1. LiAsH₂ (#113): r2SCAN meta-GGA partial charge on hydrogen from Bader analysis -0.26 e